Calculated properties

PET-OMAD-S (machine-learned potential) run on Cd2Ga2Sn3 in P-1 (remark: doubtful) finished: E − E(P-1 order, 50% unlike pairs) = -0.218 meV atom⁻¹